{"formula": "ordered Mg0.25Cd0.25Zn0.5Te0.625Se0.375", "sg": "Pm, no. 6", "xc": "PET-OMat-S+D3(BJ) (machine-learned potential)", "cell volume per atom [Å^3/atom]": 29}
{"formula": "Ga3Co4CaSrB", "sg": "C2, no. 5", "xc": "MACE-MPA-0 (machine-learned potential)", "cell volume per atom [Å^3/atom]": 17}